Calculated properties

TaSn2S2Se4 [P3m1, no. 156], substitutional N on the S site (next to 3 Ta), substituted fraction x = 1/8 | rev-vdW-DF2 | density of states within about 0.4 eV of the Fermi level 0.299 states/eV per atom
MnRuSe2 [P-4m2], sheet, 1 layer | rVV10 | mean distance to the nearest neighbour 2.468 Å | height between the outermost atoms 3.138 Å | lattice constant a 3.810 Å
Sn3GeSi10 [R3m] | TM | computed gap between filled and empty levels 0.058 eV
Mg2ZrTiNi4Bi4 [I-4, no. 82] | r2SCAN | hole mass (harmonic mean over directions) 0.388 m_e | energy of mixing from MgZrNi2Bi2 and MgTiNi2Bi2 in the I-42d structure 3.278 meV/atom
TaNbW2S8 [P-6m2, no. 187] | rVV10 | density of states within about 0.4 eV of the Fermi level 0.372 states/eV per atom
LiMnO4 [Cmcm, no. 63], substitutional Na on the Li site, substituted fraction x = 1/8 | r2SCAN | substitution energy 0.27 eV
Ti3Cr3CN5 [P3m1, no. 156], neutral Cr-site vacancy (site 3 of 3), 48-atom simulation cell | LDA (remark: not the ground state) | density of states within about 0.4 eV of the Fermi level 0.638 states/eV per atom | spin polarisation near the Fermi level 37.57 % | net spin moment of the cell 21.64 μB | largest spin moment on one atom 2.375 μB
BaY4In5 [P4/mmm, no. 123], (110)-oriented surface, 8.0 Å slab | HSE06 | density of states within about 0.2 eV of the Fermi level 0.654 states/eV per atom
TaMn2Co3 [Cmmm], (010) surface, 18.5 Å film | PBEsol | mean distance to the nearest neighbour 2.453 Å | distance between the film's outermost nuclei 16.55 Å | shortest distance between two atoms 2.325 Å
La2Zn2Al3 [P21/m], neutral Al vacancy (9-fold site), 28-atom cell | HSE06 | density of states within about 0.4 eV of the Fermi level 0.436 states/eV per atom
Rh2CuAl [P4/mmm, no. 123], neutral Cu-on-Al antisite defect, 32-atom supercell, referenced to the pure elements | r2SCAN | formation energy 2.73 eV
Cu2MoCl6 [R3, no. 146] | r2SCAN | density of states within about 0.2 eV of the Fermi level 0.540 states/eV per atom | spin polarisation near the Fermi level 99.99 % | largest spin moment on one atom 1.797 μB
Ta4Ir [I4/m, no. 87] | PET-MAD-S 1.6 (machine-learned potential) | formation energy -0.27 eV per atom
Cu3Ge [I4/mmm, no. 139], (100)-oriented surface, 11.0 Å slab | r2SCAN | surface energy 1.30 J/m²
Cr2Pd2C [R-3m, no. 166], (10-11)-oriented surface, 7.2 Å slab | PBEsol+DMFT | largest lasting moment of a d shell in the paramagnet 2.895 μB | largest instantaneous moment of a d shell 3.280 μB
Cs3IrF6 [C2/m, no. 12], neutral F interstitial, 30-atom simulation cell | PBEsol | net spin moment of the cell 1 μB
MoSTe [Pnma], Bi substituting for Te, 1 in 8 | HSE06+D3(BJ) | computed widest gap near the Fermi level 0.354 eV | computed gap between filled and empty levels 0.000 eV
Ti3Pd5 [P4/mmm, no. 123], substitutional Cd on the Pd site (next to 2 Pd and 8 Ti), substituted fraction x = 1/20 | optPBE-vdW (remark: doubtful: it includes the strain energy of another functional's geometry) | substitution energy 1.12 eV
Pd8Cu [I4/mmm] | PET-OMat-S (machine-learned potential) | elastic constant C44 68.56 GPa | Poisson's ratio (Hill average) 0.381 | longitudinal speed of sound in a polycrystal 4.332 km/s | transverse speed of sound in a polycrystal 1.897 km/s | elastic Debye temperature 258.8 K
cubic BaSnO3 [Pm-3m], Si substituting for Sn, 25% Si | HSE06 | lattice constant a 4.033 Å | mean distance from the doped site to its 6 nearest neighbours 1.877 Å | change in volume per atom -6.321 %
Cd2HgS2Se [Cmc2_1, no. 36], (100)-oriented surface, 18.9 Å slab | Stillinger-Weber (force field) | surface energy 0.89 J/m²
Zr2PdAl2 [P4/mbm, no. 127], (100)-oriented surface, 12.9 Å slab | HSE06 (remark: doubtful: it includes the strain energy of another functional's geometry) | surface energy 2.01 J/m²
Hf2TaNi [P4/mmm, no. 123] | rev-vdW-DF2 | density of states within about 0.2 eV of the Fermi level 0.756 states/eV per atom | mean Fermi velocity 3.146 10⁵ m/s
KBa3Nb4O12 [P4/mmm, no. 123], substitutional Cl on the O site (site 3 of 3), substituted fraction x = 1/24 | r2SCAN | lattice constant a 5.851 Å | lattice constant c 8.151 Å | mean distance from the doped site to its 2 nearest neighbours 2.331 Å | change in volume per atom 3.006 %
MgIn6Sn2 [P-3m1], (10-11) surface, 8.2 Å film | PBEsol | mean distance to the nearest neighbour 3.057 Å | distance between the film's outermost nuclei 6.947 Å | shortest distance between two atoms 3.005 Å
CaPb2Te3 [Immm, no. 71], (010)-oriented surface, 6.4 Å slab | HSE12 | computed band gap 2.13 eV
Pb5S2Se2Te [Cm, no. 8], substitutional Sn on the Pb site (next to 3 S and 3 Se), substituted fraction x = 1/15 | optPBE-vdW (remark: doubtful: it includes the strain energy of another functional's geometry) | substitution energy 0.33 eV
AuSb3Se3 [P21/m], Si substituting for Sb (next to 2 Au and 3 Se), 1 in 12 | OFR2 | density of states within about 0.4 eV of the Fermi level 0.342 states/eV per atom
Cd2Zn3S3Se2 [Imm2, no. 44], (100)-oriented surface, 6.0 Å slab | PBEsol | surface energy 0.46 J/m²
Ni4AgPdSn8 [C2/m, no. 12] | r2SCAN | density of states within about 0.4 eV of the Fermi level 0.337 states/eV per atom | energy of mixing from Ni2AgSn4 and Ni2PdSn4 in the R-3m structure -0.063 meV/atom
Pt8In2P [Cmmm, no. 65], substitutional Ga on the In site, substituted fraction x = 1/6 | r2SCAN+D3(BJ)-ATM | density of states within about 0.4 eV of the Fermi level 0.433 states/eV per atom
Ba2PbPdO4 [I4/mmm, no. 139] | MACE-MPA-0 (machine-learned potential) | bulk modulus 76 GPa